Simulation summary

Formula & Space group & Theory & Largest ω$_{LO}$ among the polar modes [cm-1] \\
\hline
La$_2$AgAlS$_5$ & Cmc2$_1$ & DFT (r2SCAN) & 475 \\
BaAu$_2$GeSe$_2$S$_2$ & C2 & r2SCAN and r2SCAN+rVV10 & 379 \\
C$_5$H$_{12}$CdCl$_3$N & Cc & r2SCAN and r2SCAN+rVV10 & 3355 \\
strontium zirconium oxide & P4mm & DFT (r2SCAN) & 759 \\